Q: What does G0W0@ωB97X-D3(BJ)//ωB97X-D3(BJ) give for gaseous GaH2Et (name: ethyldihydridogallium) (remark: not checked against measurements)?
A: The binding energy of occupied level 8 (counted from the highest, with levels of like energy grouped) is 20.2 eV, the binding energy of occupied level 9 (counted from the highest, with levels of like energy grouped) is 24.0 eV and the binding energy of occupied level 10 (counted from the highest, with levels of like energy grouped) is 26.0 eV.

Task: estimate the G0W0@ωB97X-D3(BJ)//ωB97X-D3(BJ) result for gaseous ZnEt(nPr) (name: ethyl(propyl)zinc) (remark: not checked against measurements).
Answer: binding energy of occupied level 8 (counted from the highest, with levels of like energy grouped) 14.2 eV, binding energy of occupied level 9 (counted from the highest, with levels of like energy grouped) 14.8 eV, binding energy of occupied level 10 (counted from the highest, with levels of like energy grouped) 15.4 eV, binding energy of occupied level 11 (counted from the highest, with levels of like energy grouped) 16.3 eV, binding energy of occupied level 12 (counted from the highest, with levels of like energy grouped) 16.5 eV and binding energy of occupied level 13 (counted from the highest, with levels of like energy grouped) 19.1 eV

Q: What does G0W0@ωB97X-D3(BJ)//ωB97X-D3(BJ) give for gaseous AlCl(NMe3) (name: chloro(trimethylamine)aluminium) (remark: not checked against measurements)?
A: The binding energy of occupied level 8 (counted from the highest, with levels of like energy grouped) is 15.0 eV, the binding energy of occupied level 9 (counted from the highest, with levels of like energy grouped) is 16.9 eV, the binding energy of occupied level 10 (counted from the highest, with levels of like energy grouped) is 17.5 eV, the binding energy of occupied level 11 (counted from the highest, with levels of like energy grouped) is 20.8 eV, the binding energy of occupied level 12 (counted from the highest, with levels of like energy grouped) is 23.6 eV and the binding energy of occupied level 13 (counted from the highest, with levels of like energy grouped) is 23.9 eV.

Task: estimate the G0W0@ωB97X-D3(BJ)//ωB97X-D3(BJ) result for gaseous Ga(OiPr) (name: isopropoxogallium) (remark: not checked against measurements).
Answer: binding energy of occupied level 8 (counted from the highest, with levels of like energy grouped) 15.6 eV, binding energy of occupied level 9 (counted from the highest, with levels of like energy grouped) 16.1 eV, binding energy of occupied level 10 (counted from the highest, with levels of like energy grouped) 19.3 eV, binding energy of occupied level 11 (counted from the highest, with levels of like energy grouped) 22.5 eV, binding energy of occupied level 12 (counted from the highest, with levels of like energy grouped) 24.3 eV and binding energy of occupied level 13 (counted from the highest, with levels of like energy grouped) 25.7 eV